1. orthorhombic Sr2Pa2O7 in Imma: r²SCAN net spin moment 0.00 μB per atom
2. tetragonal Ti4MoB2HTe in I4/mcm: r²SCAN net spin moment 0.00 μB per atom
3. (102)-oriented tetragonal Li2MgZnAs2 surface in I-42d: r²SCAN surface formation energy 0.65 J/m^2
4. Sr2ZnS3 in Pnma, (001) surface: r²SCAN (remark: from the mean of two faces 1.2 eV apart; about 0.6 eV less on a face of like energy) χ (semilocal DFT) 2.42 eV, ionization energy (IE) calculated with a semilocal XC functional 5.22 eV